Calculated properties

crystal & symmetry & case & method & volume per atom [Å^3/atom] \\
\hline
Hf$_2$NbSe$_3$Te$_3$ & P3m1, No. 156 & -2% biaxial strain parallel to (0001) & rev-vdW-DF2 & 25.2 \\